Computed values

Crystal, Case, Functional, Remark, Work function of the bare surface [eV]
clean Ir(111), "ordered monolayer of the thiol C12H23F3S (R-SH → RS* + ½ H2, R = 12,12,12-trifluorododecyl), 4.49 molecules per nm², 2 per cell", optB88-vdW on rev-vdW-DF2 geometries, not checked against measurements; noisy by about 0.05 eV, 5.77
clean Al(111), "ordered monolayer of the carboxylic acid C7HF5O2 (R-COOH → RCOO* + ½ H2, R = pentafluorophenyl), 2.9 molecules per nm², 1 per cell", optB88-vdW on rev-vdW-DF2 geometries, not checked against measurements; noisy by about 0.05 eV, 4.20